Calculations on a Ga atom (bonded to 5 O; 3.68 Å from the defect) at interstitial H (charge -1; as H on metal; nearest metals In at 1.9 Å, In at 1.9 Å, Ga at 2.8 Å, Ga at 2.8 Å and Zn at 3.2 Å) in amorphous InGaZnO4 with HSE06 on r2SCAN geometries (remark: such values missed their lab check; a learned potential made the glass; usually not the lowest form at this charge; includes a lasting rearrangement of the glass) yield a C_Q (e²qQ/h) of ⁷¹Ga of -9.8 MHz.
With HSE06 on r2SCAN geometries, we obtain for a Ga atom (bonded to 5 O; 3.58 Å from the defect) at an O vacancy holding one H (charge +1; as H on metal; the missing O was bonded to 3 Ga; nearest metals Ga at 1.7 Å, Ga at 2.5 Å, Ga at 2.6 Å, Ga at 3.6 Å and Ga at 3.6 Å) in amorphous Ga2O3 (remark: such values missed their lab check; a learned potential made the glass; includes a lasting rearrangement of the glass) a C_Q (e²qQ/h) of ⁷¹Ga of -17.6 MHz.
Calculations on a Ga atom (bonded to 4 O at 1.83 to 1.88 Å) in amorphous In-Ga-Zn-O (In:Ga:Zn = 1:3:2) (quenched structure 2, no defects) with r²SCAN (remark: such values missed their lab check; a learned potential made the glass) yield a C_Q (e²qQ/h) of ⁷¹Ga of -13.0 MHz and an EFG asymmetry parameter η of 0.72.
Calculations on a Ga atom (bonded to 4 O; to 5 O without the defect; 3.37 Å from the defect) at an O vacancy (charge +2; the missing O was bonded to 3 In and 1 Ga; nearest metals Ga at 1.6 Å, In at 2.1 Å, In at 2.5 Å, In at 2.8 Å and In at 3.3 Å) in amorphous In-Ga-Zn-O (In:Ga:Zn = 4:1:1) with HSE06 on r2SCAN geometries (remark: such values missed their lab check; a learned potential made the glass) yield a C_Q (e²qQ/h) of ⁷¹Ga of 24.4 MHz.
Calculations on a Ga atom (bonded to 4 O; 2.37 Å from the defect) at interstitial H (charge -1; as a hydroxyl; nearest metals Ga at 2.4 Å, In at 2.7 Å, In at 2.8 Å, Zn at 3.0 Å and In at 3.0 Å) in amorphous In-Ga-Zn-O (In:Ga:Zn = 1:1:2) with r²SCAN (remark: such values missed their lab check; a learned potential made the glass; it may ionize in a larger cell; metals trap two of the electrons, and in HSE06 such forms are almost never as stable as charge +1; includes a lasting rearrangement of the glass) yield a C_Q (e²qQ/h) of ⁷¹Ga of -17.1 MHz and an EFG asymmetry parameter η of 0.46.
With r²SCAN, we obtain for a Ga atom (with a share of the trapped electrons; neighbours O at 1.86, 1.87 and 1.99 Å; nearest metal In at 2.79 Å; 1.6 Å from the defect) at an O vacancy (charge 0; the missing O was bonded to 3 In and 1 Ga; nearest metals Ga at 1.6 Å, In at 1.9 Å, In at 2.4 Å, In at 2.5 Å and In at 3.7 Å) in amorphous In-Ga oxide (In:Ga = 3:1) (remark: such values missed their lab check; a learned potential made the glass) a C_Q (e²qQ/h) of ⁷¹Ga of 20.2 MHz and an EFG asymmetry parameter η of 0.64.
With r²SCAN, we obtain for a Ga atom (bonded to 5 O; 3.78 Å from the defect) at an O vacancy holding one H (charge +1; as H on metal; the missing O was bonded to 3 In and 1 Zn; nearest metals In at 2.1 Å, In at 2.3 Å, Zn at 2.3 Å, In at 2.4 Å and Zn at 3.2 Å) in amorphous In-Ga-Zn-O (In:Ga:Zn = 4:2:3) (remark: such values missed their lab check; a learned potential made the glass; the sign means little, as η is near 1) a C_Q (e²qQ/h) of ⁷¹Ga of -7.2 MHz and an EFG asymmetry parameter η of 0.95.
Calculations on a Ga atom (bonded to 4 O; to 5 O without the defect; 2.27 Å from the defect) at an O vacancy (charge 0; the missing O was bonded to 1 In and 3 Ga; nearest metals In at 1.8 Å, Ga at 1.9 Å, Ga at 2.3 Å, Ga at 2.3 Å and Ga at 3.2 Å) in a-In-Ga-O (cation ratio In:Ga = 1:2) with r²SCAN (remark: such values missed their lab check; a learned potential made the glass) yield a C_Q (e²qQ/h) of ⁷¹Ga of -17.8 MHz and an EFG asymmetry parameter η of 0.24.
Calculations on a Ga atom (bonded to 5 O; 2.68 Å from the defect) at interstitial H (charge -1; as a hydroxyl; nearest metals Zn at 2.5 Å, Zn at 2.6 Å, Ga at 2.7 Å, In at 2.8 Å and Ga at 3.0 Å) in amorphous In-Ga-Zn oxide (In:Ga:Zn = 2:1:1) with HSE06 on r2SCAN geometries (remark: such values missed their lab check; a learned potential made the glass; the structure isn't a minimum in HSE06; metals trap two of the electrons, and in HSE06 such forms are almost never as stable as charge +1; includes a lasting rearrangement of the glass) yield a C_Q (e²qQ/h) of ⁷¹Ga of 17.9 MHz.
With LAK on r2SCAN geometries, we obtain for a Ga atom (bonded to 4 O; to 5 O without the defect; 2.35 Å from the defect) at an O vacancy (charge 0; the missing O was bonded to 4 Ga; nearest metals Ga at 1.3 Å, Ga at 1.6 Å, Ga at 2.3 Å, Ga at 2.3 Å and Ga at 3.4 Å) in a-In-Ga-O (cation ratio In:Ga = 1:5) (remark: such values missed their lab check; a learned potential made the glass; the sign means little, as η is near 1) a C_Q (e²qQ/h) of ⁷¹Ga of -13.4 MHz.
Calculations on a Ga atom (bonded to 4 O at 1.80 to 1.91 Å) in a-Ga-Zn-O (cation ratio Ga:Zn = 1:1) (quenched structure 2, no defects) with HSE06 on r2SCAN geometries (remark: such values missed their lab check; a learned potential made the glass) yield a C_Q (e²qQ/h) of ⁷¹Ga of -22.3 MHz.
With HSE06 on r2SCAN geometries, we obtain for a Ga atom (bonded to 4 O at 1.82 to 1.91 Å) in amorphous In-Ga-Zn oxide (In:Ga:Zn = 5:1:3) (defect-free, quenched sample 4) (remark: such values missed their lab check; a learned potential made the glass) a C_Q (e²qQ/h) of ⁷¹Ga of 14.9 MHz.
With HSE06 on r2SCAN geometries, we obtain for a Ga atom (bonded to 4 O; to 5 O without the defect; 2.29 Å from the defect) at an O vacancy (charge +2; the missing O was bonded to 2 In and 1 Ga; nearest metals In at 2.2 Å, In at 2.2 Å, Ga at 2.3 Å, Ga at 3.5 Å and Ga at 3.5 Å) in a-In-Ga-O (cation ratio In:Ga = 1:1) (remark: such values missed their lab check; a learned potential made the glass) a C_Q (e²qQ/h) of ⁷¹Ga of -17.0 MHz.
With HSE06 on r2SCAN geometries, we obtain for a Ga atom (bonded to 5 O; 2.75 Å from the defect) at interstitial H (charge -1; as H on metal; nearest metals Ga at 1.6 Å, Zn at 2.1 Å, Ga at 2.7 Å, Ga at 3.1 Å and Ga at 3.2 Å) in amorphous In-Ga-Zn-O (In:Ga:Zn = 1:2:1) (remark: such values missed their lab check; a learned potential made the glass; usually not the lowest form at this charge; includes a lasting rearrangement of the glass) a C_Q (e²qQ/h) of ⁷¹Ga of -16.3 MHz.